Simulation summary

Formula, System, Method, Remark, E_des(etch product) [eV]
"fluorinated α-Al2O3(0001), with 15.3 F per nm²", "reaction Al(NH2)* + 2 F* → Al vacancy + AlF2(NH2)(g) at a top Al atom (originally bonded to 3 O and 3 F), 1.37 nm² cell", HSE06-D3(BJ)//r2SCAN+rVV10, not checked against measurements, 4.77
fluorinated (-111) facet of m-HfO₂ carrying 18.3 F per square nanometre, "reaction Hf(NMe2)2* + 2 F* → Hf vacancy + HfF2(NMe2)2(g) at a top Hf atom (originally bonded to 6 F; already out on the surface, 6.3 Å from its lattice site), rebuilt surface geometry, in-plane cell area 1.31 nm²", HSE06-D3(BJ)//r2SCAN+rVV10, "not checked against measurements; includes a rearrangement of the surface; the surface has many rebuilt forms, and lower ones may exist; the surface is metastable, as it has a lower form", 2.86
α-AlF3(01-12) with one added AlF3 unit, "reaction Al(dmae)* + 2 F* → AlF2(dmae)(g) (dmae = 2-dimethylaminoethoxide) at the added Al atom (originally bonded to 5 F), 1.92 nm² cell", ωB97M-V//r2SCAN+rVV10, not checked against measurements, 3.60
β-ZrF₄(100) with one ZrF₄ adunit, "reaction Zr(OiPr)* + 3 F* → ZrF3(OiPr)(g) at the added Zr atom (originally bonded to 6 F), 1.54 nm² supercell", r2SCAN+rVV10, not checked against measurements, 2.46